DFT results

## AgKBr2 in P4/mmm
DFT-PBE results
effective mass of electrons: 0.26 m0

## Al2AsSb in R3m
DFT (LDA) results
effective mass of electrons: 0.11 m0

## Sn2GeSiO8 in I-4
DFT-PBEsol results
effective mass of electrons: 0.21 m0

## PbBi2SnO6 in R32, at 6 GPa
DFT-r2SCAN results
effective mass of electrons: 0.99 m0

## Mg4SnGeSi2O12 in P1, +1% biaxial strain in the (100) plane
DFT-PBEsol results
effective mass of electrons: 0.47 m0

## Pb3Zr2SnO9 in Pm
rSCAN results
effective mass of electrons: 0.39 m0

## PbMgS2 in P3m1
PBE+U results
effective mass of electrons: 0.50 m0

## In2Ga2AlP5 in Cm, +1% biaxial strain in the (010) plane
DFT-PBEsol results
effective mass of electrons: 0.10 m0

## cubic CaF2
DFT (LDA) results
effective mass of electrons: 0.54 m0

## InSbSe3, free-standing 2D crystal, on the lattice of BiSbSe3
DFT (LDA) results
effective mass of electrons: 0.14 m0

## Pb2ZnF6 in I4/mmm, at 5 GPa
r2SCAN+rVV10 results
effective mass of electrons: 0.80 m0

## ZrTiN2O in Cc
DFT-r2SCAN results
effective mass of electrons: 1.34 m0

## MoO3, free-standing 2D crystal
vdW-DF results
effective mass of electrons: 0.66 m0

## GeSi3O8 in C2, -2.4% uniaxial strain along [100], other dimensions held
DFT (LDA) results
effective mass of electrons: 0.58 m0

## Ba2ZrPbO6 in P4/mmm, -0.5% biaxial strain in the (110) plane
vdW-DF-C09 results
effective mass of electrons: 0.28 m0

## CdZnGa4O8 in C2/m
PBE+D3 results
effective mass of electrons: 0.18 m0

## Cd3ZnS3Se in Pm, +2.25% uniaxial strain along [010], other dimensions held
DFT (LDA) results
effective mass of electrons: 0.11 m0

## GeSiO4 in F-43m
BLYP results
effective mass of electrons: 0.49 m0

## Mg2Zn2S3Se in Amm2, +2% biaxial strain in the (100) plane
PW91 results
effective mass of electrons: 0.19 m0

## Mg2CdZnO4 in Pm
DFT-r2SCAN results
effective mass of electrons: 0.27 m0

## PbCaTi2O6 in I-42m
TPSS results
remark: doubtful
effective mass of electrons: 0.85 m0

## RbOH in Cmcm
DFT-r2SCAN results
effective mass of electrons: 0.45 m0

## BaB2ZrO6 in R-3, +2% biaxial strain in the (0001) plane
optB88-vdW results
effective mass of electrons: 1.05 m0

## orthorhombic GeS in Pnma, -2% uniaxial strain along [001]
rev-vdW-DF2 results
effective mass of electrons: 0.26 m0

## YSc2InN4 in I4/mmm, on the lattice of YSc2GaN4
r2SCAN+SOC results
effective mass of electrons: 0.35 m0

## MgZnGe2O6 in R3, +2.4% uniaxial strain along [11-20], other dimensions held
DFT (LDA) results
effective mass of electrons: 0.26 m0

## Na2NbNO6 in R32
DFT-PBEsol results
remark: doubtful
effective mass of electrons: 3.09 m0

## InAl5P6 in Cm
DFT-PBE results
remark: doubtful
effective mass of electrons: 0.34 m0

## Ag5Cl3Br2 in Immm
DFT-PBEsol results
effective mass of electrons: 0.22 m0

## MgZnO2 in P3m1
DFT-PBE results
effective mass of electrons: 0.26 m0

## Ba2TiSnO6 in P4/mmm, +1.5% uniaxial strain along [100]
revTPSS results
remark: doubtful
effective mass of electrons: 0.67 m0

## GeSi5N8 in Pm, +2.4% biaxial strain in the (010) plane
DFT-PBEsol results
remark: doubtful
effective mass of electrons: 0.78 m0